DFT results

r²SCAN+D4 gives the (11-1) face of monoclinic Sb3Se4 in C2/m a surface energy γ of 0.16 J/m^2.
B3LYP predicts that Zn15SnO16 in Cm (no spin) has a calculated density of 5.56 g/cm³.
DFT-r2SCAN gives cubic AlCu2Sc in Fm-3m an atomic volume of 14.6 Å3/atom.
DFT-r2SCAN predicts that the (0001) face of hexagonal ZnCaSi in P-6m2 has an adsorption energy of intact H2 (r²SCAN) of -0.11 eV.